compound, symmetry, functional, result
MnRhAs, P-62m, DFT (r2SCAN), mean Bader basin volume V_Bader of Mn 11.3 Å3; mean Bader basin volume V_Bader of Rh 16.7 Å3; mean Bader basin volume V_Bader of As 17.0 Å3
Sc5ZrGa6, Cmmm, DFT (r2SCAN), mean Bader basin volume V_Bader of Sc 12.2 Å3; mean Bader basin volume V_Bader of Zr 17.6 Å3; mean Bader basin volume V_Bader of Ga 24.2 Å3
RbCr(CO3)2, R-3, r²SCAN+U, mean Bader basin volume V_Bader of Rb 26.1 Å3; mean Bader basin volume V_Bader of Cr 7.8 Å3; mean Bader basin volume V_Bader of C 3.1 Å3; mean Bader basin volume V_Bader of O 14.2 Å3
ScVRh2Sb2, Pmn21, DFT (r2SCAN), mean Bader basin volume V_Bader of Sc 11.1 Å3; mean Bader basin volume V_Bader of V 11.6 Å3; mean Bader basin volume V_Bader of Rh 21.5 Å3; mean Bader basin volume V_Bader of Sb 25.0 Å3
Zn2Ga6Sn, C2/m, DFT (r2SCAN), mean Bader basin volume V_Bader of Zn 15.5 Å3; mean Bader basin volume V_Bader of Ga 18.4 Å3; mean Bader basin volume V_Bader of Sn 25.4 Å3
FeSnF6, P-1, r²SCAN+U, mean Bader basin volume V_Bader of Fe 9.6 Å3; mean Bader basin volume V_Bader of Sn 9.2 Å3; mean Bader basin volume V_Bader of F 15.2 Å3
La5CuAg4, P4/mmm, DFT (r2SCAN), mean Bader basin volume V_Bader of La 24.8 Å3; mean Bader basin volume V_Bader of Cu 25.5 Å3; mean Bader basin volume V_Bader of Ag 30.3 Å3
La2MgPtO6, P21/c, DFT (r2SCAN), mean Bader basin volume V_Bader of La 17.6 Å3; mean Bader basin volume V_Bader of Mg 4.4 Å3; mean Bader basin volume V_Bader of Pt 12.0 Å3; mean Bader basin volume V_Bader of O 12.2 Å3
C11H23N3OS2, P-1, r²SCAN+rVV10, mean Bader basin volume V_Bader of C 7.9 Å3; mean Bader basin volume V_Bader of H 5.9 Å3; mean Bader basin volume V_Bader of O 17.7 Å3; mean Bader basin volume V_Bader of N 9.8 Å3; mean Bader basin volume V_Bader of S 30.7 Å3
InSn3, P21/m, DFT (r2SCAN), mean Bader basin volume V_Bader of In 27.4 Å3; mean Bader basin volume V_Bader of Sn 28.9 Å3
NiAuGa, C2/m, DFT (r2SCAN), mean Bader basin volume V_Bader of Ni 11.5 Å3; mean Bader basin volume V_Bader of Au 20.1 Å3; mean Bader basin volume V_Bader of Ga 11.9 Å3
Na2Pd3Si, R-3m, DFT (r2SCAN), mean Bader basin volume V_Bader of Na 8.4 Å3; mean Bader basin volume V_Bader of Pd 22.6 Å3; mean Bader basin volume V_Bader of Si 16.0 Å3
La6Ga2C, P21/c, DFT (r2SCAN), mean Bader basin volume V_Bader of La 29.6 Å3; mean Bader basin volume V_Bader of Ga 36.5 Å3; mean Bader basin volume V_Bader of C 17.7 Å3
Hf4N3, R3m, DFT (r2SCAN), mean Bader basin volume V_Bader of Hf 14.1 Å3; mean Bader basin volume V_Bader of N 11.8 Å3
MnFeCo2Ga4, C2/m, DFT (r2SCAN), mean Bader basin volume V_Bader of Mn 11.5 Å3; mean Bader basin volume V_Bader of Fe 11.8 Å3; mean Bader basin volume V_Bader of Co 12.6 Å3; mean Bader basin volume V_Bader of Ga 13.5 Å3
Ca2PdGe2, C2/m, DFT (r2SCAN), mean Bader basin volume V_Bader of Ca 14.3 Å3; mean Bader basin volume V_Bader of Pd 24.5 Å3; mean Bader basin volume V_Bader of Ge 27.9 Å3
Ba2Cu3P4, Ibam, DFT (r2SCAN), mean Bader basin volume V_Bader of Ba 24.6 Å3; mean Bader basin volume V_Bader of Cu 13.4 Å3; mean Bader basin volume V_Bader of P 22.3 Å3
CaY2SnC, P4/mmm, DFT (r2SCAN), mean Bader basin volume V_Bader of Ca 13.9 Å3; mean Bader basin volume V_Bader of Y 17.3 Å3; mean Bader basin volume V_Bader of Sn 49.5 Å3; mean Bader basin volume V_Bader of C 20.8 Å3
Sc2Co2CuZn5, P4/mbm, DFT (r2SCAN), mean Bader basin volume V_Bader of Sc 11.1 Å3; mean Bader basin volume V_Bader of Co 15.1 Å3; mean Bader basin volume V_Bader of Cu 15.8 Å3; mean Bader basin volume V_Bader of Zn 15.7 Å3
Rb3PrO3, Imma, DFT (r2SCAN), mean Bader basin volume V_Bader of Rb 28.1 Å3; mean Bader basin volume V_Bader of Pr 21.1 Å3; mean Bader basin volume V_Bader of O 19.4 Å3
Sc5MgIn3, P63/mcm, DFT (r2SCAN), mean Bader basin volume V_Bader of Sc 14.2 Å3; mean Bader basin volume V_Bader of Mg 10.4 Å3; mean Bader basin volume V_Bader of In 40.8 Å3
NiMn2Te4, C2/m, DFT (r2SCAN), mean Bader basin volume V_Bader of Ni 12.9 Å3; mean Bader basin volume V_Bader of Mn 12.8 Å3; mean Bader basin volume V_Bader of Te 31.8 Å3
Ba2Pd2Au15, R-3m, DFT (r2SCAN), mean Bader basin volume V_Bader of Ba 24.1 Å3; mean Bader basin volume V_Bader of Pd 17.9 Å3; mean Bader basin volume V_Bader of Au 19.8 Å3
Pb3Zn3WO6(PO4)2, P321, DFT (r2SCAN), mean Bader basin volume V_Bader of Pb 22.5 Å3; mean Bader basin volume V_Bader of Zn 10.1 Å3; mean Bader basin volume V_Bader of W 8.6 Å3; mean Bader basin volume V_Bader of P 2.9 Å3; mean Bader basin volume V_Bader of O 14.6 Å3